Relaxed structures from a DFT study of O on As's site next to Sn on Ga's site in GaAs (F-43m)

They can include metastable forms, forms that only their symmetry keeps from distorting, and reference structures, such as a clean host or a free molecule. Many lattices were held, and may come from another functional. Learned potentials proposed many of the starting structures, and made any amorphous part.

A supercell with the defect (31 As, 31 Ga, 1 O and 1 Sn atoms), relaxed in r2SCAN:
64
Lattice="0 0 -11.3358 11.3362 0 0 0 -11.3362 0" pbc="T T T"
Ga 2.813 -8.517 -11.329
Ga 8.457 -8.456 -11.305
Ga 5.666 -5.668 -11.335
Ga 8.516 -2.813 -11.329
As 1.413 -4.154 -10.032
As 4.155 -1.413 -10.031
As 7.052 -9.907 -9.907
As 4.239 -7.087 -9.937
As 9.907 -7.051 -9.907
As 7.086 -4.241 -9.938
As 1.387 -9.841 -9.849
As 9.839 -1.388 -9.848
Ga 2.819 -5.624 -8.568
Ga 5.626 -2.819 -8.569
Ga 2.813 -11.326 -8.526
Ga 5.638 -8.493 -8.489
Ga 8.493 -5.637 -8.489
Ga 11.326 -2.812 -8.526
Ga 8.452 -11.292 -8.446
Ga 11.294 -8.451 -8.447
As 4.244 -9.947 -7.082
As 1.43 -7.059 -7.074
As 7.093 -7.093 -7.089
As 4.267 -4.266 -7.128
As 9.947 -4.243 -7.081
As 1.416 -1.416 -7.093
As 7.06 -1.429 -7.074
As 9.905 -9.904 -7.04
Ga 0.003 -5.661 -5.652
Ga 5.679 -5.68 -5.684
Ga 2.857 -2.857 -5.718
Ga 0.001 -0.002 -5.65
Ga 5.661 -0.004 -5.653
Ga 2.824 -8.557 -5.642
Ga 8.488 -8.487 -5.629
Ga 8.556 -2.823 -5.641
As 4.27 -7.128 -4.267
As 1.477 -4.273 -4.27
As 7.127 -4.27 -4.267
As 4.273 -1.478 -4.271
As 1.432 -10.019 -4.163
As 7.084 -9.942 -4.233
As 9.941 -7.084 -4.232
As 10.019 -1.432 -4.163
Ga 2.865 -5.711 -2.857
Ga 5.71 -2.866 -2.857
Ga 8.527 -11.332 -2.816
Ga 5.63 -8.562 -2.818
Ga 11.332 -8.528 -2.816
Ga 8.561 -5.629 -2.818
Ga 0.309 -2.76 -2.76
Ga 2.764 -0.306 -2.762
O 1.907 -1.903 -1.907
As 4.282 -4.282 -1.461
As 4.154 -10.021 -1.417
As 9.858 -9.859 -1.385
As 1.418 -7.089 -1.42
As 7.068 -7.068 -1.431
As 10.022 -4.153 -1.418
As 7.088 -1.419 -1.42
Ga 2.758 -2.756 -0.31
Sn 0.207 -0.21 -0.181
Ga 5.659 -11.334 -0.007
Ga 11.333 -5.658 -0.007

A supercell with the defect (31 As, 31 Ga, 1 O and 1 Sn atoms), relaxed in HSE06:
64
Lattice="0 0 -11.3358 11.3362 0 0 0 -11.3362 0" pbc="T T T"
Ga 2.813 -8.519 -11.331
Ga 8.459 -8.458 -11.304
Ga 8.518 -2.814 -11.331
As 1.414 -4.153 -10.033
As 4.153 -1.414 -10.033
As 7.051 -9.907 -9.908
As 1.384 -9.844 -9.853
As 4.239 -7.087 -9.938
As 9.907 -7.051 -9.907
As 7.086 -4.24 -9.939
As 9.842 -1.386 -9.851
Ga 2.82 -5.625 -8.568
Ga 5.626 -2.819 -8.569
Ga 2.813 -11.327 -8.529
Ga 5.638 -8.493 -8.489
Ga 8.493 -5.637 -8.489
Ga 11.328 -2.813 -8.528
Ga 8.453 -11.294 -8.448
Ga 11.295 -8.453 -8.449
As 4.242 -9.946 -7.083
As 1.432 -7.06 -7.074
As 7.092 -7.091 -7.089
As 4.266 -4.265 -7.128
As 9.946 -4.242 -7.083
As 1.416 -1.415 -7.095
As 7.06 -1.431 -7.074
As 9.905 -9.903 -7.043
Ga 0.003 -5.662 -5.653
Ga 5.678 -5.678 -5.682
Ga 2.856 -2.856 -5.716
Ga 0.002 -0.001 -5.653
Ga 5.662 -0.003 -5.653
Ga 2.824 -8.557 -5.64
Ga 8.488 -8.488 -5.629
Ga 8.557 -2.824 -5.64
As 4.269 -7.127 -4.267
As 1.476 -4.271 -4.269
As 7.127 -4.269 -4.267
As 4.271 -1.476 -4.269
As 1.433 -10.021 -4.163
As 7.086 -9.942 -4.232
As 9.942 -7.086 -4.231
As 10.022 -1.432 -4.163
Ga 2.866 -5.709 -2.856
Ga 5.71 -2.866 -2.856
Ga 8.531 -11.333 -2.815
Ga 5.63 -8.562 -2.818
Ga 11.334 -8.531 -2.815
Ga 8.562 -5.63 -2.817
Ga 0.31 -2.756 -2.756
Ga 2.758 -0.308 -2.757
O 1.901 -1.898 -1.904
As 4.278 -4.278 -1.458
As 4.153 -10.023 -1.419
As 9.864 -9.864 -1.381
As 1.418 -7.089 -1.421
As 7.069 -7.069 -1.432
As 10.024 -4.152 -1.419
As 7.089 -1.418 -1.421
Ga 2.749 -2.748 -0.312
Sn 0.206 -0.212 -0.176
Ga 5.66 -11.335 -0.006
Ga 5.665 -5.667 0.001
Ga 11.335 -5.66 -0.006

A supercell with the defect (31 As, 31 Ga, 1 O and 1 Sn atoms), relaxed in PBEsol:
64
Lattice="0 0 -11.3358 11.3362 0 0 0 -11.3362 0" pbc="T T T"
Ga 2.816 -8.513 -11.329
Ga 8.462 -8.461 -11.305
Ga 5.668 -5.668 -11.33
Ga 8.514 -2.817 -11.33
As 1.412 -4.154 -10.036
As 4.154 -1.411 -10.036
As 7.051 -9.91 -9.91
As 1.386 -9.84 -9.855
As 4.239 -7.085 -9.934
As 9.909 -7.051 -9.909
As 7.084 -4.238 -9.933
As 9.839 -1.387 -9.854
Ga 2.818 -5.621 -8.568
Ga 5.62 -2.817 -8.569
Ga 2.816 -11.324 -8.53
Ga 5.637 -8.496 -8.489
Ga 8.495 -5.637 -8.489
Ga 11.324 -2.816 -8.53
Ga 8.454 -11.29 -8.446
Ga 11.29 -8.455 -8.447
As 4.244 -9.948 -7.081
As 1.429 -7.058 -7.078
As 7.094 -7.095 -7.09
As 4.264 -4.263 -7.125
As 9.948 -4.244 -7.08
As 1.415 -1.416 -7.102
As 7.057 -1.429 -7.077
As 9.904 -9.904 -7.037
Ga 5.679 -5.679 -5.686
Ga 2.852 -2.852 -5.717
Ga 0.005 -0.005 -5.654
Ga 2.825 -8.553 -5.644
Ga 8.487 -8.487 -5.624
Ga 0.002 -5.663 -5.649
Ga 8.553 -2.824 -5.643
Ga 5.663 -0.002 -5.648
As 4.271 -7.126 -4.269
As 1.476 -4.268 -4.266
As 7.126 -4.272 -4.269
As 4.268 -1.476 -4.266
As 1.437 -10.019 -4.168
As 7.085 -9.941 -4.227
As 9.941 -7.085 -4.227
As 10.019 -1.437 -4.168
Ga 2.868 -5.708 -2.856
Ga 5.709 -2.868 -2.857
Ga 8.536 -11.334 -2.819
Ga 5.629 -8.559 -2.816
Ga 11.334 -8.536 -2.819
Ga 8.56 -5.629 -2.815
Ga 0.301 -2.759 -2.755
Ga 2.762 -0.299 -2.756
O 1.876 -1.873 -1.884
As 4.279 -4.279 -1.455
As 4.155 -10.017 -1.417
As 9.872 -9.872 -1.38
As 1.42 -7.093 -1.429
As 7.069 -7.068 -1.431
As 10.019 -4.154 -1.418
As 7.093 -1.421 -1.429
Ga 2.748 -2.748 -0.307
Sn 0.232 -0.234 -0.183
Ga 0.002 -5.664 -0.013
Ga 5.664 -0.002 -0.013

A supercell with the defect (31 As, 31 Ga, 1 O and 1 Sn atoms), relaxed in RPBE:
64
Lattice="0 0 -11.3358 11.3362 0 0 0 -11.3362 0" pbc="T T T"
Ga 2.811 -8.513 -11.328
Ga 8.466 -8.466 -11.305
Ga 5.672 -5.672 -11.33
Ga 8.514 -2.811 -11.328
As 1.409 -4.152 -10.031
As 4.152 -1.409 -10.03
As 7.048 -9.907 -9.909
As 1.376 -9.845 -9.861
As 4.237 -7.085 -9.934
As 9.906 -7.048 -9.908
As 7.084 -4.236 -9.935
As 9.844 -1.375 -9.86
Ga 2.814 -5.618 -8.57
Ga 5.618 -2.814 -8.57
Ga 2.812 -11.317 -8.53
Ga 5.633 -8.493 -8.487
Ga 8.492 -5.632 -8.487
Ga 11.317 -2.811 -8.53
Ga 8.454 -11.285 -8.448
Ga 11.286 -8.454 -8.449
As 4.245 -9.948 -7.078
As 1.433 -7.062 -7.081
As 7.093 -7.093 -7.091
As 4.263 -4.264 -7.126
As 9.949 -4.244 -7.078
As 1.413 -1.413 -7.102
As 7.062 -1.433 -7.081
As 9.902 -9.902 -7.035
Ga 0.003 -5.67 -5.652
Ga 5.678 -5.678 -5.685
Ga 2.85 -2.85 -5.72
Ga 0.003 -0.003 -5.655
Ga 5.67 -0.003 -5.652
Ga 2.822 -8.553 -5.643
Ga 8.484 -8.484 -5.622
Ga 8.553 -2.821 -5.642
As 4.271 -7.126 -4.268
As 1.474 -4.272 -4.272
As 7.126 -4.271 -4.269
As 4.273 -1.474 -4.272
As 1.434 -10.014 -4.168
As 7.088 -9.942 -4.224
As 9.941 -7.087 -4.224
As 10.015 -1.434 -4.167
Ga 2.867 -5.706 -2.855
Ga 5.707 -2.867 -2.856
Ga 8.541 -11.328 -2.811
Ga 5.628 -8.56 -2.814
Ga 11.328 -8.54 -2.812
Ga 8.559 -5.628 -2.814
Ga 0.283 -2.767 -2.766
Ga 2.768 -0.282 -2.768
O 1.884 -1.882 -1.898
As 4.281 -4.281 -1.45
As 4.153 -10.014 -1.417
As 9.891 -9.891 -1.359
As 1.418 -7.091 -1.429
As 7.073 -7.073 -1.434
As 10.014 -4.154 -1.417
As 7.092 -1.419 -1.429
Ga 2.752 -2.751 -0.293
Sn 0.266 -0.267 -0.195
Ga 0 -5.664 -0.012
Ga 5.664 -0.001 -0.012
